With TASK, we obtain for monoclinic AgAlSe2O8 [#12] an electron effective mass m* of 0.58 m₀.
With DFT-r2SCAN, we obtain for tetragonal HfMoN [#129] a near-Fermi-level density of states (DOS, window half-width ≈ 0.2 eV) of 0.361 states/eV per atom.